Computed values

Ge1 La1 O1 Ru1 in P4/nmm was studied in r2SCAN+rVV10, where its 5d orbital population per La atom (occupied states) equals 1.4, its occupied La 5d band centre relative to E_F equals -3.83 eV, its 4f orbital population per La atom (occupied states) equals 0.2, its occupied La 4f band centre relative to E_F equals -3.11 eV, its 4d orbital population per Ru atom (occupied states) equals 7.5 and its occupied Ru 4d band centre relative to E_F equals -2.04 eV. Within r²SCAN, Ca5 La1 Pt6 in Cmmm is found to have a calculated band-gap energy (incl. SOC) of 0.00 eV. Li1 O8 W2 Y1 in P2/c was studied in r²SCAN, where its average partial charge on lithium by Bader partitioning equals 0.92 e, its average partial charge on yttrium by Bader partitioning equals 2.33 e, its average partial charge on tungsten by Bader partitioning equals 3.10 e and its average partial charge on oxygen by Bader partitioning equals -1.18 e. Within r2SCAN+rVV10 shifted to the HSE06 gap, Er1 S8 Sm3 Tl4 in R-3m (remark: 4f levels left out) is found to have a calculated excess of the optical onset over the energy gap of 0.95 eV, an E_onset (direct absorption, α = 10/μm) of 3.75 eV, an optical absorption coefficient for vertical transitions at a wavelength of 589 nm of 0.00 per μm and a maximum theoretical PV efficiency for a 0.5-micrometer-thick absorber (direct absorption only) of 2.9 %.